{"formula": "diamond cubic elemental silicon", "sg": "Fd-3m", "case": "Fe at an interstitial site next to a substitutional B impurity, charge +1, spin 2, about Cs symmetry, nucleus: Si with 4 Si at 2.37 to 2.45 Å and 1 Fe at 2.49 Å, 2.49 Å from the atom with the most spin", "xc": "HSE", "remark": "the isotropic part lacks core polarization", "²⁹Si A-tensor principal component of least magnitude [MHz]": -3.38, "²⁹Si A-tensor principal component of second-largest magnitude [MHz]": -4.69, "²⁹Si principal hyperfine coupling constant of largest magnitude [MHz]": -7.25}